DFT results

1. FeAuSn2 (P-3m1): r2SCAN + SOC Fe orbital moment for magnetization along [−0.23 −0.45 1] 0.077 μ_B, Au orbital moment for magnetization along [−0.23 −0.45 1] 0.002 μ_B
2. VFePt (Cmcm): r2SCAN + SOC Fe orbital magnetic moment (spin quantization axis along b) 0.064 μ_B, μ<sub>orb</sub> of Fe (spins ∥ a) 0.047 μ_B, μ<sub>orb</sub> of Pt (spins ∥ a) 0.027 μ_B
3. ScHfFeRu (P4mm): r2SCAN + SOC local orbital moment on Sc for spin quantisation along the c axis 0.004 μ_B, local orbital moment on Hf for spin quantisation along the c axis -0.023 μ_B, μ<sub>orb</sub> of Sc (spins ∥ a) -0.007 μ_B, μ<sub>orb</sub> of Hf (spins ∥ a) -0.026 μ_B
4. MnSc<sub>2</sub>Se<sub>2</sub>S<sub>2</sub> (Cm): r2SCAN + SOC Mn orbital magnetic moment (spin quantization axis along b) 0.009 μ_B, Mn orbital moment for magnetization along [−0.02 0 1] 0.009 μ_B
5. LaFeGeN (P4/nmm): r2SCAN + SOC local orbital moment on Fe for spin quantisation along the c axis 0.063 μ_B, μ<sub>orb</sub> of Fe (spins ∥ a) 0.051 μ_B
6. CaTiIrO6 (P-31c): r2SCAN + SOC Ir orbital moment for magnetization along [0.22 0 1] -0.029 μ_B, O orbital moment for magnetization along [0.22 0 1] 0.013 μ_B, Ir orbital moment for magnetization along [1 0 −0.06] -0.014 μ_B, O orbital moment for magnetization along [1 0 −0.06] 0.011 μ_B
7. MnRh<sub>4</sub>Ga<sub>5</sub> (P4/mmm): r2SCAN + SOC local orbital moment on Mn for spin quantisation along the c axis 0.027 μ_B, μ<sub>orb</sub> of Mn (spins ∥ a) 0.007 μ_B
8. Zr<sub>2</sub>VAg (P4/mmm): r2SCAN + SOC local orbital moment on Zr for spin quantisation along the c axis -0.012 μ_B, μ<sub>orb</sub> of Zr (spins ∥ a) -0.010 μ_B